* Li3S2 [P-3m1]: r²SCAN net magnetization 0.00 μB per atom
* Li2PtCd2 [R-3m]: r²SCAN net magnetization 0.00 μB per atom
* Cu2MgGeSe4 [Pmn21]: r²SCAN+rVV10 net magnetization 0.00 μB per atom
* BaHgIn2P2 [R-3m]: r²SCAN net magnetization 0.00 μB per atom
* TlPbTe2Cl2 [P4mm]: optB86b-vdW net magnetization 0.00 μB per atom
* Ca2Si2Br [R-3m]: r²SCAN+rVV10 net magnetization 0.00 μB per atom
* K6Ba3P4 [R3m]: GGA-PBEsol net magnetization 0.00 μB per atom
* ZnGeTe5 [I-4]: r²SCAN+rVV10 net magnetization 0.00 μB per atom
* KCdP [Pnma]: HSE06+D3 net magnetization 0.00 μB per atom
* PtTe [P-3m1]: r²SCAN+rVV10 net magnetization 0.00 μB per atom
* ZnSeO3 [Pnma]: r²SCAN net magnetization 0.00 μB per atom
* Ti3Mo4B8C2 [Immm]: r²SCAN net magnetization 0.00 μB per atom